Ag2TaNbO6 (R3) | DFT-PBE | calculated minimum direct energy gap: 1.753 eV
AlSc$_3$InN$_5$ (Cm, no. 8) | MS2 | directionally averaged hole effective mass (harmonic mean): 0.602 m_e